Q: What does PET-OMat-S (machine-learned potential) give for Br substituting for I in Ag3SI (R3) (1 in 9)?
A: The ΔE_sub is -0.33 eV.